Calculated properties

When triclinic CrV(PO₄)₂F₂ [P-1] is calculated with HSE, the max abs(m) in Cr atomic spheres is 2.44 μ_B.